Calculated properties

trigonal SnSiTe3 (space group #162), (10-13) surface plane; r²SCAN; surface energy: 0.1 J/m²
monoclinic PbBa2O3 (space group #14), (11-1) surface plane; r²SCAN; surface energy: 0.4 J/m²
monoclinic Al3BN4 (space group #8), (010) surface plane; r²SCAN; surface energy: 1.9 J/m²
monoclinic Sc2GeTe4 (space group #12), (100) surface plane; r²SCAN (remark: may be polar); surface energy: 0.5 J/m²
monoclinic P4O3S6 (space group #11), (010) surface plane; r2SCAN+D4; surface energy: 0.1 J/m²
pseudocubic Si3P4 (space group #215), (111) surface plane; r²SCAN (remark: may be polar); surface energy: 1.0 J/m²
trigonal ZrCs2F6 (space group #164), (10-10) surface plane; r²SCAN; surface energy: 0.2 J/m²
tetragonal Ga2PtPdLa (space group #129), (201) surface plane; r²SCAN; surface energy: 1.2 J/m²
cubic Fe21Mn2B6 (space group #225), (110) surface plane; r²SCAN; surface energy: 2.5 J/m²
orthorhombic PtSi, (210) surface plane; r²SCAN; surface energy: 1.3 J/m²
wolframite-type MoMnO4 (space group #13), (110) surface plane; r2SCAN+U; surface energy: 0.7 J/m²
tetragonal Ga2Ti6N (space group #123), (001) surface plane; r²SCAN; surface energy: 1.9 J/m²